DFT results

When the (110) surface of zinc-blende MgSe (F-43m) is calculated with DD-RSH-CAM, as a correction to r2SCAN, the DD-RSH-CAM ionization potential of the most stable surface is 7.47 eV and the electron affinity (EA) from the DD-RSH-CAM hybrid functional is 2.92 eV.